Calculated properties

Compound, Case, Functional, Remark, Result
F-terminated monoclinic HfO2(001) (7.6 bridging F/nm²), "surface Hf atom (bonded to 4 O and 2 F, and to Cl of the adsorbate; 1.0 Å below the adsorbate-free surface's top heavy atom; Hf-O 1.93 to 2.24 Å, Hf-F 2.09 to 2.12 Å, Hf-adsorbate Cl 2.97 Å) beside intact adsorbed AlCl3, adsorbed at an areal density of 0.95/nm²", r²SCAN ΔSCF on r²SCAN+rVV10 geometries, "its lab check passed, but had no case like this; one of several forms of this termination; the surface is metastable, as it has a lower form; its calibration, in a metal, may not carry over; less sure for a transition metal in a compound", BE(Hf 4f7/2) relative to E_vac of the surface prior to adsorption (single-line experimental calibration) 22.75 eV
clean Mo(110), "Hf atom (in C14H20HfO; bonded to O, H and 7 C, and to Mo of the surface) of reacted Hf(MeCp)2Me(OMe) (rearranged), adsorbed at an areal density of 0.65/nm²", PBEsol ΔSCF on r²SCAN+rVV10 geometries, "its lab check passed, but had no case like this; its calibration, in a metal, may not carry over; other products may be lower; less sure for a transition metal in a compound", "binding energy of the Hf 4f7/2 photoemission line (zero at the Fermi level, calibrated using one measured line) 15.15 eV"